{"compound": "niobium trialuminide (NbAl₃)", "space_group": "No. 139", "system": "D022 structure, shear on the (001) plane in the [010] direction, remaining stresses relaxed to zero", "method": "PBEsol", "shear component of the Cauchy stress at an imposed shear strain of 21% [GPa]": 17.5}
{"compound": "otherwise clean Si0.5Ge0.5(001)-2×1, strained to the lattice of Si (−2.0%)", "system": "reaction Ge2H5* → GeH2* + GeH3* (decomposition of an adsorbed fragment; the group's GeH3 moves to a surface Si atom that is three or more bonds from its site, and its Ge atom bonds to a surface Ge atom that is two bonds from its site) at the two atoms of one dimer (Si-Ge2H5 and Si-H), 2.36 nm² cell", "method": "rev-vdW-DF2//r2SCAN+rVV10", "remark": "not checked against measurements; a bare dimer is flat rather than buckled in some state; one random arrangement of the alloy; the surface rearranged as it relaxed", "reaction energy to the product at the most stable site found [eV]": -0.54}
{"compound": "C-type scandia", "system": "Zn hopping between interstitial positions, path: the lowest for long-range travel, charge +2", "method": "HSE06", "remark": "not checked against measurements", "migration energy [eV]": 0.79, "ΔV_m (> 0 if the migration barrier rises under compression) [Å³]": 5.3, "rate of change of the diffusion barrier with equibiaxial tensile strain in the (001) plane, lowest value over orientations [meV/%]": -100, "strain derivative of the migration barrier for biaxial strain in the (001) plane (tensile positive), maximum over orientations [meV/%]": -40, "smallest signed change in migration barrier per unit tensile strain over all orientations, uniaxial stress along [110] [meV/%]": -85, "largest (most positive) strain coefficient of the migration energy among orientations, under uniaxial tension along [110] [meV/%]": 42}
{"compound": "initially bare Mo(110), then modified (added H: 3.6 per nm²)", "system": "recoil ejection of MoH from the surface, kick along the outward normal to the group MoH as a whole with ligands that it shared with its neighbours, which has 10 Mo-Mo and 2 H-Mo bonds to the surface and whose Mo lies 1.07 Å below the highest atom, 0.84 nm² cell at 0 K, one trajectory after a recoil of 8.011 eV", "method": "r2SCAN molecular dynamics", "potential energy change at 13.99 fs [eV]": 0.95, "potential energy change at 27.19 fs [eV]": 2.12, "potential energy change at 42.59 fs [eV]": 3.29, "potential energy change at 62.39 fs [eV]": 4.58, "potential energy change at 82.19 fs [eV]": 5.58, "potential energy change at 108.59 fs [eV]": 6.51}
{"compound": "HfSiO4", "space_group": "I41/amd", "system": "Si on Hf's site next to Y on Hf's site, charge 0, spin 1/2, about Cs symmetry", "method": "PBEsol on HSE06 geometries", "remark": "a lower, rearranged state exists", "summed spin population Σρ(Hf) [electrons]": -0.01, "summed spin population Σρ(O) [electrons]": 1.02, "summed spin population Σρ(Si) [electrons]": -0.01, "summed spin population Σρ(Y) [electrons]": 0.00}
{"compound": "pseudomorphic Si0.5Ge0.5 on Si(001)", "system": "Si atom (bonded to 2 Si at 2.37 to 2.50 Å and 1 Ge at 2.42 Å; 2.0 Å from the defect's centre; 2.1 Å into the Si0.5Ge0.5 from the interface) at a Ge vacancy (charge -1; spin moment 1 μB; 3.5 Å into the Si0.5Ge0.5 from the interface) in a stack", "method": "PBEsol ΔSCF on HSE06 geometries", "remark": "atoms' shifts narrowly missed their lab check; one small model of the interface; the mean of any spin-split line; includes a move of the unpaired electrons, which photoemission may not show; the frozen core made Si's shifts 12% too large in test molecules", "ΔE_B(Si 2p) with respect to the mean E_B inside the Si₀.₅Ge₀.₅ without the defect [eV]": -0.15}
{"compound": "amorphous InGaZnO_x (In/Ga/Zn molar ratio 3/1/2)", "system": "O atom (neighbours Ga at 1.93 Å (which has 4 O), Zn at 1.98 Å (4 O), In at 2.27 Å (5 O), In at 2.31 Å (6 O); 2.77 Å from the defect) at an O vacancy (charge +2; the missing O was bonded to 2 In, 1 Ga and 1 Zn; nearest metals In at 1.9 Å, Ga at 2.0 Å, In at 2.6 Å, In at 2.9 Å and Zn at 3.2 Å), 1 eV broadening, energies calibrated against the measured ZnO peak", "method": "r2SCAN with half a core hole", "remark": "such values missed their lab check; a learned potential made the glass; includes a lasting rearrangement of the glass", "rising-edge energy at 0.25 Mb in the O K-edge absorption spectrum [eV]": 531.97, "normalized first moment of the O K-edge XAS spectrum over 528–548 eV [eV]": 538.43, "E_peak (O K-edge XAS, peak 1 of 2) [eV]": 534.8, "energy of the 2nd of 2 peaks in the O K-edge XANES [eV]": 536.4}
{"compound": "wurtzite aluminum nitride", "system": "Li-Sc pair (Li_Al–Sc_Al), charge 0, spin 1, about Cs symmetry, nucleus: Sc with 5 N at 2.02 to 2.88 Å, part of the defect, 4.42 Å from the atom with the most spin", "method": "r2SCAN on HSE06 geometries", "remark": "transition-metal guests' couplings missed their lab check", "Fermi contact hyperfine coupling of ⁴⁵Sc [MHz]": 2.43, "anisotropic hyperfine constant b of ⁴⁵Sc (A∥ = a + 2b) [MHz]": 2.83}